DFT results

* FeRh2Se4 (space group P-1): LDA DOS within ~0.4 eV of E_F 0.677 states/eV per atom, maximum site-projected spin moment 1.639 μ_B
* Sr2HfNiO6 (space group P4/mmm), P4/mmm order with 67% unlike pairs: MGGAC DOS within ~0.4 eV of E_F 0.385 states/eV per atom
* MnI3 (manganese triiodide) (space group P63/mcm), spins up-up-down-down: BEEF-vdW DOS within ~0.4 eV of E_F 0.788 states/eV per atom, maximum site-projected spin moment 3.857 μ_B, E − E(FM start) 19.07 meV per Mn atom
* CTe2 (carbon ditelluride) (space group Ibam), at 6 GPa: r2SCAN+rVV10 DOS within ~0.4 eV of E_F 0.348 states/eV per atom
* Sc5SiSe4S (space group C2/m), -3% biaxial strain in the (001) plane: r²SCAN DOS within ~0.4 eV of E_F 0.222 states/eV per atom, E_strain 23.02 meV atom⁻¹, average in-plane stress (tensile positive) -5.891 GPa
* Li2MgY3S6 (space group C2/m), +1.5% shear strain between [001] and [010]: HSEsol DOS within ~0.4 eV of E_F 0.205 states/eV per atom
* ZrNH (space group P42/mmc): LAK DOS within ~0.4 eV of E_F 0.115 states/eV per atom
* MnFe5CoGe (space group P2/m): BEEF-vdW DOS within ~0.4 eV of E_F 0.882 states/eV per atom, spin polarization near the Fermi level -8.45 %, maximum site-projected spin moment 2.534 μ_B
* Zr3PdNi3P4 (space group Pm), on the lattice of Zr3PdNi3As4: PBEsol DOS within ~0.4 eV of E_F 0.396 states/eV per atom
* Ni3Sn2In (space group Cmcm): SCAN DOS within ~0.4 eV of E_F 0.483 states/eV per atom
* Zr2Zn3Ga (space group Fmmm): TASK DOS within ~0.4 eV of E_F 0.415 states/eV per atom
* Zr2WReS8 (space group Pmm2), +3% shear strain between [100] and [001]: r2SCAN+rVV10 DOS within ~0.4 eV of E_F 0.353 states/eV per atom, E_strain 2.481 meV atom⁻¹, shearing stress (τ) 1.345 GPa
* Ti6O (space group P-31c): BLYP DOS within ~0.4 eV of E_F 0.882 states/eV per atom
* TiNb11 (space group Immm), at 8 GPa: BLYP DOS within ~0.4 eV of E_F 1.396 states/eV per atom
* Ga6Se3S2 (space group R-3m): LDA DOS within ~0.4 eV of E_F 0.202 states/eV per atom
* Nb3Ru5Ni4 (space group Pmmm): PBEsol DOS within ~0.4 eV of E_F 0.838 states/eV per atom, Voigt–Reuss–Hill shear modulus 130.2 GPa, E_VRH 336.1 GPa, ν_H 0.291, longitudinal sound speed in the polycrystalline material 6.438 km s⁻¹, shear sound speed (polycrystalline) 3.497 km s⁻¹